Relaxed structures from a DFT study of the reaction C2H5* → H* + C2H4(g) (β-hydride elimination; the group's β H atom goes to a surface As atom that is bonded to its site) at two atoms of one trimer (As-C2H5 and bare As) on otherwise clean GaAs(111)B-2×2

They can include metastable forms and reference structures, such as a clean host or a free molecule. Learned potentials proposed many of the starting structures, and made any amorphous part.

A slab (As48Ga36H19, net moment 1 μB), relaxed in r2SCAN+rVV10 with the first 45 atoms held:
103
Lattice="13.834 0 0 6.917 11.9806 0 0 0 30" pbc="T T F"
H 3.171 0.087 6
H 5.406 1.204 6
H 12.173 2.704 6
H 10.088 4.08 6
H 12.323 5.197 6
H 5.256 6.697 6
H 17.005 8.073 6
H 5.406 9.191 6
H 12.173 10.691 6
As 4.611 0 6.51
As 11.528 3.994 6.51
As 4.611 7.987 6.51
H 11.528 0 7.4
H 1.153 1.997 7.4
H 8.07 1.997 7.4
H 4.611 3.994 7.4
H 8.07 5.99 7.4
H 14.987 5.99 7.4
H 11.528 7.987 7.4
H 8.07 9.984 7.4
H 14.987 9.984 7.4
Ga 4.611 0 8.97
Ga 11.528 0 8.97
Ga 1.153 1.997 8.97
Ga 8.07 1.997 8.97
Ga 4.611 3.994 8.97
Ga 11.528 3.994 8.97
Ga 8.07 5.99 8.97
Ga 14.987 5.99 8.97
Ga 4.611 7.987 8.97
Ga 11.528 7.987 8.97
Ga 8.07 9.984 8.97
Ga 14.987 9.984 8.97
As 0 0 9.785
As 6.917 0 9.785
As 3.458 1.997 9.785
As 10.375 1.997 9.785
As 6.917 3.994 9.785
As 13.834 3.994 9.785
As 3.459 5.99 9.785
As 10.376 5.99 9.785
As 6.917 7.987 9.785
As 13.834 7.987 9.785
As 10.376 9.984 9.785
As 17.293 9.984 9.785
Ga 3.51 2.021 12.226
Ga 10.406 1.987 12.227
Ga 6.879 3.991 12.203
Ga 3.489 5.976 12.216
Ga 10.414 6.011 12.229
Ga 13.778 7.986 12.202
Ga 10.419 9.958 12.227
Ga 17.332 10.015 12.226
Ga 20.711 11.969 12.19
Ga 6.895 0 12.274
Ga 13.813 3.998 12.263
Ga 6.897 7.989 12.267
As 2.308 0.001 12.834
As 16.13 7.996 12.834
As 9.22 4.004 12.887
As 9.227 0.009 13.09
As 5.78 2.007 13.144
As 12.696 1.977 13.079
As 2.311 3.996 13.065
As 5.758 5.982 13.095
As 12.685 5.995 13.14
As 9.227 7.985 13.087
As 5.772 9.993 13.126
As 12.687 9.974 13.137
Ga 2.321 0.007 15.19
Ga 16.139 8.011 15.19
Ga 9.223 4.004 15.262
Ga 12.619 1.838 15.535
Ga 9.404 0.023 15.597
Ga 5.684 2.164 15.635
Ga 2.481 4.003 15.559
Ga 5.652 5.848 15.557
Ga 12.611 6.143 15.631
Ga 9.389 7.987 15.597
Ga 12.588 9.826 15.625
Ga 19.513 10.146 15.609
As 4.534 0.006 16.201
As 1.204 1.933 16.162
As 11.49 3.959 16.186
As 8.052 5.948 16.183
As 15.045 6.076 16.177
As 18.36 7.999 16.175
As 15.03 9.928 16.191
As 8.117 10.069 16.179
As 8.119 2.085 16.26
As 11.541 0.03 16.741
As 4.589 4.017 16.743
As 11.513 7.978 16.772
As 3.726 0.018 18.512
As 1.574 1.262 18.486
As 8.643 2.867 18.539
As 11.044 3.403 18.492
As 8.121 5.306 18.549
As 15.441 6.746 18.498
As 17.59 7.99 18.496
As 15.438 9.232 18.505
As 8.493 10.757 18.498
H 6.612 5.057 18.563
